{"compound": "PtNiY2Sb2", "space_group": "P-4m2", "method": "HSEsol", "remark": "doubtful: it includes the strain energy of another functional's geometry", "mixing energy relative to YNiSb and YPtSb in the F-43m structure [meV/atom]": 13.89}